Pb2AuI7 (P-1), (100) surface, 12.9 Å film | r2SCAN | ionization potential (IP): 6.17 eV
scandium thiophosphate (P-1), atomically thin sheet, 1 layer | r2SCAN+D3(BJ) | ionization potential (IP): 6.78 eV
Cu2ZrF8 (I422), (101) surface, 4.7 Å film | r2SCAN+D3(BJ)-ATM | ionization potential (IP): 7.72 eV
(11-20)-oriented SrPtWO6 surface (P312), 10.5 Å film | LDA (remark: doubtful: a missing or small moment may come from starting with too little spin, or none) | ionization potential (IP): 5.92 eV
BiGaO3 (P21/c), (001) surface, 11.3 Å film | HSE06 | ionization potential (IP): 6.44 eV
HfTiSnS6 (Cm), sheet, 2 layers | r2SCAN+D3(BJ) (remark: doubtful) | ionization potential (IP): 6.75 eV
RbCaBrI2 (P21/m), (010) surface, 6.9 Å film | HSE06 | ionization potential (IP): 6.58 eV
(100)-oriented ScTaCo2Bi2 surface (Pmn21), 8.6 Å film | r2SCAN | ionization potential (IP): 4.17 eV
SnGe3S2Se2 (R3m), (11-20) surface, 5.9 Å film | HSE06 | ionization potential (IP): 4.81 eV
(11-20)-oriented Eu2O2S surface (P-3m1), 3.8 Å film | HSE06 | ionization potential (IP): 5.23 eV
(100)-oriented NaAg4Cl5 surface (I4/mmm), 5.8 Å film | r2SCAN (remark: doubtful: the cells may differ in a second way, such as a distortion that only some of them made, so their differences needn't come from the stated change) | ionization potential (IP): 5.62 eV
Sr2SiO4 (Fddd), (010) surface, 5.1 Å film | r2SCAN+D3(BJ)-ATM | ionization potential (IP): 5.26 eV
(110)-oriented CaYIr surface (F-43m), 16.6 Å film | optB86b-vdW | ionization potential (IP): 3.24 eV
NiC4N2H8O4 (C2/m), sheet, 1 layer | HSE06 | ionization potential (IP): 6.57 eV
(11-20)-oriented rosiaite-type manganese(II) antimonate surface, 5.2 Å film | HSE12s (remark: doubtful: the cell's symmetry or starting geometry may have kept it from a lower structure) | ionization potential (IP): 6.75 eV
(11-20)-oriented Al4AsSb3 surface (P3m1), 10.6 Å film | PBEsol+D3(BJ) | ionization potential (IP): 5.06 eV